| Formula | Symmetry | Case | Functional | Remark | Result |
|---|---|---|---|---|---|
| tetragonal RuIr | P4/mmm, #123 | - | PET-OMAD-S (machine-learned potential) | - | average volume per atom 14 Å^3/atom |
| Zr3Sc3Ru2Pd4 | I4/mmm | -1.6% biaxial strain in the (110) plane | SevenNet-l3i5 (machine-learned potential) | - | average volume per atom 18 Å^3/atom |
| cubic NbFeP | F-43m, #216 | - | r2SCAN meta-GGA | - | hole effective mass m_h* harmonically averaged over directions 0.869 m_0 |
| Cs2Ag2SeTe | P-6m2 | on the lattice of Rb2Ag2SeTe | r2SCAN meta-GGA | - | wavenumber of the lowest-lying optical phonon at the Brillouin zone centre (negative if imaginary) 48.47 cm⁻¹ |
| cubic Ag3Ga | Pm-3m, #221 | -0.8% biaxial strain in the (111) plane | DFT-LDA | - | average volume per atom 16 Å^3/atom |
| cubic ZrCu3S4 | P-43m, #215 | - | DFT-LDA | - | enthalpy of formation -0.7 eV/atom |
| monoclinic CdHg3SSe2Te | Cm, #8 | - | GGA-PBEsol | - | average volume per atom 29 Å^3/atom |
| cubic MgScPtAu | F-43m, #216 | - | HISS | without LO-TO splitting | highest phonon wavenumber at q = 0 (without LO–TO splitting) 272 cm⁻¹ |
| tetragonal LaRuAsO | P4/nmm, #129 | - | GGA-PBEsol | - | 300 K lattice-scattering resistivity in the basal plane 18.52 μΩ cm; ρ_c (phonon-limited, 300 K) 2135 μΩ cm; electron-phonon mass enhancement parameter λ 0.175; electron mean free path λ (300 K) 13.35 nm |
| Ta2W2O11 | R-3m | - | r2SCAN+D3(BJ) | - | average volume per atom 15 Å^3/atom |
| monoclinic InMoO4F | C2/m, #12 | +3% uniaxial strain along [001], other dimensions held | HSE06+BSE | doubtful: the k-points may have missed a band edge, or a crossing of bands | binding energy of the first direct exciton 2.229 eV |
| orthorhombic La5P4As | Immm, #71 | - | HSE06 hybrid DFT | doubtful: the gap is so narrow that the bands may be crossed or inverted | calculated E_g 0.1 eV |